Computed values

We ran r2SCAN with HSE06 band edges on Nb vacancy in NbFeSb in F-43m and found that its transition level above valence band (-1/-2) is 0.68 eV, its transition level below conduction band (-1/-2) is 0.58 eV, its transition level above valence band (-2/-3) is 1.20 eV and its transition level below conduction band (-2/-3) is 0.07 eV.
When F incorporated on the S sublattice (F_S) in InScS3 in Cmc21 (4a position with (x, y, z) = (0, 0.06, 0.75)) is calculated with r2SCAN+rVV10 with HSE06 band edges, the transition level above valence band (+1/-1) is 1.66 eV and the transition level below conduction band (+1/-1) is 1.01 eV.
We ran r²SCAN on a complex of Al incorporated on the Y sublattice and N incorporated on the O sublattice (Al_Y–N_O) in cubic yttrium sesquioxide and found that its transition level above valence band (+4/+3) is 0.36 eV, its transition level above valence band (+3/+2) is 0.91 eV, its transition level above valence band (+2/0) is 1.41 eV and its transition level above valence band (0/-1) is 2.05 eV.
We ran r2SCAN with HSE06 band edges on Mg incorporated on the Ho sublattice (Mg_Ho) in Ba2HoB2O6Cl in P21/m (remark: further charges may be stable; 4f levels left out) and found that its transition level above valence band (0/-1) is 1.49 eV and its transition level below conduction band (0/-1) is 4.32 eV.
We ran HSE06 on C on P's site in chalcopyrite CdGeP2 in I-42d and found that its transition level above valence band (0/-1) is 0.02 eV and its transition level below conduction band (0/-1) is 1.65 eV.
We ran r2SCAN with HSE06 band edges on a H interstitial (H_i) in chalcopyrite copper indium selenide and found that its transition level above valence band (+1/0) is 0.75 eV and its transition level below conduction band (+1/0) is 0.01 eV.
When La on Ca's site next to La on Ca's site in CaF2 in Fm-3m is calculated with r²SCAN, the transition level above valence band (+2/+1) is 6.39 eV and the transition level above valence band (+1/0) is 6.77 eV.
We ran r2SCAN+rVV10 with HSE06 band edges on a Hg-site vacancy (V_Hg) in Cd2HgS3 in Cmc21 (remark: further charges may be stable) and found that its transition level above valence band (+2/0) is 0.55 eV, its transition level below conduction band (+2/0) is 1.07 eV, its transition level above valence band (-1/-2) is 0.78 eV and its transition level below conduction band (-1/-2) is 0.84 eV.
When a Te-site vacancy (V_Te) in CdAg2SiTeSe3 in Cm is calculated with r2SCAN+rVV10 with HSE06 band edges, the transition level above valence band (+2/0) is 0.04 eV, the transition level below conduction band (+2/0) is 1.17 eV, the transition level above valence band (0/-1) is 1.03 eV, the transition level below conduction band (0/-1) is 0.18 eV, the transition level above valence band (-1/-2) is 1.08 eV and the transition level below conduction band (-1/-2) is 0.13 eV.
When a Se-site vacancy (V_Se) in In2Se3 (indium sesquiselenide) in Cc (4a position with (x, y, z) = (0.12, 0.42, 0.35)) is calculated with DD-RSH-CAM, the transition level above valence band (+2/0) is 0.27 eV and the transition level below conduction band (+2/0) is 1.55 eV.
When Cl incorporated on the O sublattice (Cl_O) in La2(SeO3)3 (lanthanum(III) selenite) in Pnma (4c site (0.16, 0.25, 0.07)) is calculated with r2SCAN with HSE06 band edges, the transition level above valence band (+1/0) is 1.78 eV, the transition level below conduction band (+1/0) is 3.27 eV, the transition level above valence band (0/-1) is 2.61 eV and the transition level below conduction band (0/-1) is 2.44 eV.
We ran r2SCAN with HSE06 band edges on Si incorporated on the C sublattice (Si_C) in α-dimagnesium tricarbide (Wyckoff position 4g (0.21, 0.88, 0)) and found that its transition level above valence band (+1/0) is 0.60 eV and its transition level below conduction band (+1/0) is 1.83 eV.
We ran HSE06 on a Te self-interstitial (Te_i) in Cd4Te3Se in R3m and found that its transition level above valence band (+2/+1) is 0.01 eV, its transition level below conduction band (+2/+1) is 1.18 eV, its transition level above valence band (+1/0) is 0.12 eV and its transition level below conduction band (+1/0) is 1.07 eV.
When Al on Mg's site in MgCd7Te8 in F-43m is calculated with r2SCAN+rVV10 with HSE06 band edges, the transition level above valence band (+1/0) is 1.74 eV and the transition level below conduction band (+1/0) is 0.02 eV.
We ran r2SCAN+rVV10 with HSE06 band edges on a H interstitial (H_i) in Ba2SiSe4 in P21/m and found that its transition level above valence band (+1/-1) is 1.58 eV and its transition level below conduction band (+1/-1) is 1.67 eV.
We ran HSE06 on a Se self-interstitial (Se_i) in Zn2SeS in P3m1 and found that its transition level above valence band (+2/+1) is 0.13 eV, its transition level below conduction band (+2/+1) is 2.53 eV, its transition level above valence band (+1/0) is 0.45 eV, its transition level below conduction band (+1/0) is 2.21 eV, its transition level above valence band (0/-2) is 2.51 eV and its transition level below conduction band (0/-2) is 0.15 eV.
We ran r2SCAN with HSE06 band edges on antisite Cu on the Nd sublattice in monoclinic NdCuS2 in #14 (remark: further charges may be stable; 4f levels left out) and found that its transition level above valence band (-1/-2) is 1.10 eV and its transition level below conduction band (-1/-2) is 0.96 eV.
When As vacancy in Na3Cd2AsO6 in C2/m is calculated with HSE06, the transition level above valence band (+1/0) is 0.76 eV, the transition level below conduction band (+1/0) is 2.21 eV, the transition level above valence band (0/-1) is 1.31 eV, the transition level below conduction band (0/-1) is 1.65 eV, the transition level above valence band (-1/-2) is 2.30 eV and the transition level below conduction band (-1/-2) is 0.67 eV.
When a Li interstitial (Li_i) in 21R-carborundum is calculated with HSE06, the transition level above valence band (+1/0) is 2.67 eV and the transition level below conduction band (+1/0) is 0.07 eV.
When a F-site vacancy (V_F) in YF3 (yttrium(III) fluoride) in P63/m is calculated with r2SCAN with HSE06 band edges, the transition level above valence band (+1/0) is 7.31 eV, the transition level below conduction band (+1/0) is 3.12 eV, the transition level above valence band (0/-1) is 8.46 eV and the transition level below conduction band (0/-1) is 1.97 eV.
When S incorporated on the O sublattice (S_O) in Pb4O8BP in P21/c (on the 4e position, fractional coordinates 0.21, 0.72, 0.16) is calculated with r2SCAN with HSE06 band edges (remark: further charges may be stable), the transition level above valence band (+4/+2) is 0.73 eV, the transition level below conduction band (+4/+2) is 3.19 eV, the transition level above valence band (+2/0) is 0.86 eV and the transition level below conduction band (+2/0) is 3.06 eV.
We ran r2SCAN+rVV10 with HSE06 band edges on F on S's site in K2Au2SnS4 in P-1 (site 2i at 0.21 0.5 0.26) and found that its transition level above valence band (+1/-1) is 1.50 eV and its transition level below conduction band (+1/-1) is 1.17 eV.
We ran DD-RSH-CAM on antisite Se on the Cd sublattice (Se_Cd) in Cd8Te7Se in F-43m (on the 16e position, fractional coordinates 0.13, 0.13, 0.13) (remark: further charges may be stable) and found that its transition level above valence band (+2/+1) is 0.28 eV, its transition level below conduction band (+2/+1) is 1.50 eV, its transition level above valence band (+1/0) is 0.47 eV and its transition level below conduction band (+1/0) is 1.32 eV.
We ran r2SCAN+rVV10 with HSE06 band edges on Ba incorporated on the K sublattice (Ba_K) in AgK2Sb in Cmcm and found that its transition level above valence band (+1/0) is 1.64 eV and its transition level below conduction band (+1/0) is 0.05 eV.
We ran HSE06 on Ni incorporated on the In sublattice (Ni_In) in InSbO4 (indium antimonate) in P21/c and found that its transition level above valence band (+1/0) is 0.23 eV, its transition level below conduction band (+1/0) is 2.50 eV, its transition level above valence band (0/-1) is 1.17 eV and its transition level below conduction band (0/-1) is 1.57 eV.
When a F self-interstitial (F_i) in LiTaF6 (lithium hexafluorotantalate) in R-3 is calculated with HSE06, the transition level above valence band (+1/0) is 1.30 eV, the transition level below conduction band (+1/0) is 7.32 eV, the transition level above valence band (0/-1) is 3.10 eV and the transition level below conduction band (0/-1) is 5.51 eV.
We ran HSE06 on P on N's site in beta-Si3N4 in P63/m (site 6h at 0.33 0.3 0.25) and found that its transition level above valence band (+1/0) is 0.85 eV, its transition level below conduction band (+1/0) is 4.92 eV, its transition level above valence band (0/-2) is 5.05 eV and its transition level below conduction band (0/-2) is 0.72 eV.
We ran HSE06 on S vacancy in MoSeS in P-3m1 and found that its transition level above valence band (0/-1) is 0.92 eV and its transition level below conduction band (0/-1) is 0.35 eV.
When C incorporated on the O sublattice (C_O) in AgVO3·H2O in Pnma (4c site (0.12, 0.25, 0.95)) is calculated with r2SCAN+rVV10 with HSE06 band edges, the transition level above valence band (-1/-2) is 2.46 eV and the transition level below conduction band (-1/-2) is 0.87 eV.
We ran HSE06 on a complex of N incorporated on the O sublattice and an O-site vacancy (N_O–V_O) in tetragonal rutile tin(IV) oxide (remark: N_O–v_O(+6) may not be converged; the host may rearrange around N_O–v_O(+6)) and found that its transition level above valence band (+6/+2) is 0.20 eV and its transition level below conduction band (+6/+2) is 2.64 eV.
We ran HSE06 on Tb incorporated on the Zn sublattice (Tb_Zn) in zinc-blende ZnTe (remark: 4f levels left out) and found that its transition level above valence band (+1/-1) is 2.17 eV and its transition level below conduction band (+1/-1) is 0.15 eV.
When Fe incorporated on the Zn sublattice (Fe_Zn) in Bi6ZnO15P2 in C2 is calculated with HSE06, the transition level above valence band (-1/-2) is 3.77 eV and the transition level below conduction band (-1/-2) is 0.29 eV.